Simulation summary

Nd2Tc2O7 in Fd-3m; DFT (r2SCAN) (remark: 4f moments left out); net spin moment 0.00 Bohr magnetons per atom
trigonal BiSnTe3 in P-31m, trigonal; r2SCAN+rVV10; net spin moment 0.00 Bohr magnetons per atom
monoclinic Ba2W2N5 in P2_1/c, monoclinic; HSE06+D3; net spin moment 0.00 Bohr magnetons per atom
orthorhombic Dy3Ni3Cu in Cmcm, orthorhombic; DFT (r2SCAN) (remark: 4f moments left out); net spin moment 0.00 Bohr magnetons per atom
orthorhombic Fe2Co3Ge in Immm, orthorhombic; DFT (r2SCAN); net spin moment 1.82 Bohr magnetons per atom
Y8Rh5C12 in C2/m; DFT (r2SCAN); net spin moment 0.00 Bohr magnetons per atom
orthorhombic Ba3In4Bi4 in Immm, orthorhombic; r2SCANh; net spin moment 0.00 Bohr magnetons per atom
tetragonal TmFe4Ge2 in P4_2/mnm, tetragonal; DFT (r2SCAN) (remark: 4f moments left out); net spin moment 1.40 Bohr magnetons per atom
La2Ni2Ir in Immm; r2SCAN+rVV10; net spin moment 0.00 Bohr magnetons per atom
M-type LuTaO4 in C2/c; hybrid DFT (HSE06); net spin moment 0.00 Bohr magnetons per atom
bilayer ruthenate Ca3Ru2O7; DFT (r2SCAN) (remark: the magnetic order is undecided); net spin moment 0.33 Bohr magnetons per atom
AuO in P21/c; DFT (r2SCAN); net spin moment 0.00 Bohr magnetons per atom
FeB-type YNi in Pnma, orthorhombic; DFT (r2SCAN); net spin moment 0.00 Bohr magnetons per atom
monoclinic La2Hf3O9 in C2/m, monoclinic; r2SCAN+rVV10; net spin moment 0.00 Bohr magnetons per atom
Na15AgPt8H16F64 in C2; DFT (r2SCAN); net spin moment 0.00 Bohr magnetons per atom
trigonal CaZn2N2 in P-3m1, trigonal; DFT (r2SCAN); net spin moment 0.00 Bohr magnetons per atom